DFT results

r2SCAN+rVV10 gives the etch step *Al + *NH2 + HCl(g) → *Al-Cl + NH3(g) (HCl turning NH2 into NH3; once the site has reacted with 1 HCl) on AlN(10-10) passivated with a single OH on every outermost Al and a single H on every outermost N (A_cell = 0.93 nm²) (remark: not checked against measurements; a better way to the gas may need less; includes a rearrangement after desorption; includes the relief of any strain from the step before; other bonds change too; the surface is metastable, as it has a lower form) a desorption energy E_des of the volatile product of 0.25 eV.
HSE06-D3(BJ)//r2SCAN+rVV10 gives the ligand transfer F* + SiHCl3 → Cl* + SiHFCl2, which hands Cl to a top Zn atom (originally bonded to 4 F and 1 O) on fluorinated wurtzite ZnO (10-10) surface with an F coverage of 11.9 nm⁻² (1.34 nm² slab cell) (remark: not checked against measurements; includes a rearrangement after desorption; the by-product is still bonded; the ligand ends on another atom; the surface is metastable, as it has a lower form) a desorption energy of the product molecule of -0.99 eV.
HSE06-D3(BJ)//r2SCAN+rVV10 with a ωB97M-V cluster correction predicts that the etch step (*Ge)GeF3 + Br(g) → *Ge• + GeBrF3(g) (Br• breaking the last Ge-Ge back bond; once the site has reacted with 2 F2) on Ge(110) whose top-layer Ge atoms each carry one F (1.36 nm² slab cell) (remark: not checked against measurements; other bonds change too) has a desorption energy of the product molecule of 0.49 eV.
rev-vdW-DF2//r2SCAN+rVV10 gives the etch step *TiI2 + *I → TiI3(g) (the Ti is an adatom, and takes I from the terrace) on Ti(0001) at a terrace loading of 3.4 I/nm² (1.19 nm² slab cell) (remark: not checked against measurements; its electronic state is in doubt; r2SCAN+rVV10's magnetism here may be an artefact; the open-shell product is less sure; the product is barely a minimum) a desorption energy of the product molecule of 5.49 eV.
RPBE//r2SCAN+rVV10 gives the etch step *TaF3 + *F → TaF4(g) (the Ta is an adatom, and takes F from the terrace) on Ta(110) at a terrace loading of 0.8 F/nm² (1.23 nm² slab cell) (remark: not checked against measurements; the open-shell product is less sure) a desorption energy of the product molecule of 2.27 eV.
RPBE//r2SCAN+rVV10 predicts that the reaction O-Zr(NEtMe)3* + N2H4 → O-Zr(NEtMe)2(NHNH2)* + HNEtMe (co-reactant's ligand exchange; following O-H* + Zr(NEtMe)4 → O-Zr(NEtMe)3* + HNEtMe; the grafted Zr is bonded to one O and one OH of the surface) on α-cristobalite SiO2(101) with 4.9 single silanols per nm² (1.63 nm² cell) (remark: not checked against measurements; includes a rearrangement after desorption; other bonds change too) has a desorption energy of the gaseous byproduct of -0.97 eV.
rev-vdW-DF2//r2SCAN+rVV10 predicts that the etch step *AlF2 + *O + HF(g) + H2O(g) → *AlF2-F + *O-H + H2O(g) (HF splitting its H-F bond over AlF2 and O, with H2O as the proton's relay) on fluorinated α-Al2O3(0001) with surface densities of 5.1 nm⁻² terminal F and 5.1 nm⁻² bridging F (A_cell = 1.37 nm²) (remark: not checked against measurements; a better way to the gas may need less; other bonds change too; the product isn't quite the equation's) has a desorption energy E_des of the volatile product of 1.09 eV.
ωB97M-V//r2SCAN+rVV10 predicts that the etch step (*N)2(*NH)Si(NH2) + HF(g) + H2O(g) → (*N)2SiF(NH2)···*NH2 + H2O(g) (HF adding across the Si-N back bond (to *NH), with H2O as the proton's relay) on β-Si3N4(0001) with a NH2 coverage of 6.0 nm⁻² and a NH coverage of 6.0 nm⁻² (1.50 nm² slab cell) (remark: not checked against measurements; a better way to the gas may need less) has a desorption energy of the product molecule of 0.67 eV.